| Crystal | Case | Functional | Remark | Mean Bader charge of added Cl bonded to 3 In [e] | Mean Cl-In bond distance for added Cl coordinated to 3 In [Å] |
|---|---|---|---|---|---|
| initially clean bixbyite In₂O₃(111) with 5.1 O atoms per nm² each replaced by 2 Cl | 1.78 nm² slab cell | r2SCAN+rVV10 | a rebuilt layer, which a real surface needn't reach | -0.61 | 2.691 |